Calculated properties

When the (001) surface plane of ScAsSe [Pnma, #62] (9.0 Å film) is calculated with HISS, the E_vac − E_VBM is 5.18 eV. When the (110) surface plane of Rb2MgCdF6 [Fm-3m, #225] (6.0 Å film) is calculated with DFT-r2SCAN, the E_vac − E_VBM is 7.21 eV. We ran DFT-PBEsol on the (010) surface of MgPb2SSe2 [Imm2] (11.8 Å film) and found that its E_vac − E_VBM is 4.17 eV. When the (100) surface plane of NaZnAsO4 [I-4, #82] (12.8 Å film) is calculated with DFT-HSE06, the E_vac − E_VBM is 8.12 eV. When a sheet of NiO2 is calculated with DFT-r2SCAN, the E_vac − E_VBM is 8.75 eV. We ran DFT-PBEsol on the (110) surface plane of CdZnS2 [Pmn2_1, #31] (10.2 Å film) and found that its E_vac − E_VBM is 5.93 eV. We ran HISS+SOC on the (100) surface plane of Pb2SeTe [I4_1/amd, #141] (12.6 Å film) and found that its E_vac − E_VBM is 4.90 eV. When the (010) surface of In5Cl3I2 [C2/m] (4.8 Å film) is calculated with DFT (LDA), the E_vac − E_VBM is 5.29 eV. When the (001) surface plane of BaSn2O3 [Imma, #74] (5.1 Å film) is calculated with optPBE-vdW, the E_vac − E_VBM is 4.44 eV. When the (11-20) surface plane of Pb3SSe2 [P-3m1, #164] (8.5 Å film) is calculated with optB86b-vdW, the E_vac − E_VBM is 4.74 eV. When the (010) surface of ZrTi2SiO8 [Cmmm] (9.7 Å film) is calculated with DFT-r2SCAN, the E_vac − E_VBM is 6.99 eV. We ran HSE06+D3(BJ) on a sheet of La2PbI2 [P-3m1, #164] (2 layers) and found that its E_vac − E_VBM is 4.60 eV. We ran HISS on a sheet of InSb3S2Te4 [P1, #1] (2 layers) and found that its E_vac − E_VBM is 5.82 eV. We ran HSE06+D3(BJ) on a sheet of ZrSeTe [C2/m, #12] (1 layer) and found that its E_vac − E_VBM is 5.28 eV. When the (11-20) surface plane of SiSn [P6_3mc, #186] (4.2 Å film, hydrogen-capped) is calculated with DFT-PBEsol, the E_vac − E_VBM is 5.42 eV. We ran DFT-r2SCAN on the (100) surface plane of Ga2BN2P [Imm2, #44] (8.0 Å film) and found that its E_vac − E_VBM is 5.51 eV. When the (001) surface plane of Pb2RuBiO6 [P2_1/c, #14] (16.6 Å film) is calculated with r²SCAN+rVV10 (remark: not the ground state), the E_vac − E_VBM is 4.60 eV. We ran DFT-HSE06 on a sheet of MnBr2 [P6_3mc, #186] (1 layer) and found that its E_vac − E_VBM is 7.19 eV. We ran DFT (LDA) on the (010) surface plane of KHg2AlS4 [I222, #23] (11.2 Å film) and found that its E_vac − E_VBM is 6.32 eV. When a sheet of Bi2SbGaTe6 is calculated with HSEsol, the E_vac − E_VBM is 5.41 eV. We ran DFT-PBEsol on the (100) surface plane of SrB2C2 [P4/mbm, #127] (5.4 Å film) and found that its E_vac − E_VBM is 4.33 eV. We ran PBEsol+SOC on the (111) surface plane of Cs2OsCl6 [Fm-3m, #225] (11.7 Å film) and found that its E_vac − E_VBM is 5.07 eV. When the (11-20) surface of BaCaS2 [P63/mmc] (4.2 Å film) is calculated with HISS, the E_vac − E_VBM is 4.91 eV. We ran DFT-HSE06 on the (001) surface of ScPdP [Pnma] (3.7 Å film) and found that its E_vac − E_VBM is 3.96 eV.